{"formula": "Ga2Sn2Se5", "sg": "Pna21", "xc": "r2SCAN+rVV10 shifted to the HSE06 gap", "n(0)": 3.03, "optical permittivity ε_opt": 9.16, "refractive index at a wavelength of 589 nm": 3.77, "long-wavelength birefringence": 0.198, "birefringence (λ = 589 nm)": 0.792, "threshold energy for direct absorption of 1 per micrometer [eV]": 2.01}